{"compound": "amorphous SiO2 with a surface OH density of 4.1 nm⁻²", "system": "band of the O-C stretch of CH3 bonded to O (mixed with the Si-O stretch of O bonded to Hf and Si; 2 modes per cell) at the reacting site after the step O-H* + O-Hf(OMe)3* → (O)2Hf(OMe)2* + MeOH (earlier: Hf(OMe)4 monomer binds at O-H and loses OMe as MeOH), 1.5 nm² surface cell", "method": "rev-vdW-DF2", "remark": "not checked against measurements; one small patch, and a learned potential made the glass; the product may have lower forms", "out-of-plane IR intensity per cell [km/mol]": 470}